First-principles data

compound, space group, functional, result
Nb14MoIr, "P4/mmm, #123", r2SCAN, ρλ along the worst axis 7.20 ×10⁻¹⁶ Ω m²
Ni2InSn, Pmmn, r2SCAN, Bader volume averaged over Ni sites 14.6 Å^3; Bader volume averaged over In sites 19.4 Å^3; Bader volume averaged over Sn sites 19.9 Å^3
Co2CrV3(PO4)6, "P1, #1", r2SCAN+U, mean atomic volume 11.9 Å3/atom
Ag3AsSe3, "R3c, #161", r2SCAN+SOC, magnitude of the valence-band spin splitting 0.00 meV; linear-in-k valence-band spin-splitting parameter 0.12 eV Å; spin-splitting energy ΔE (CB) 0.00 meV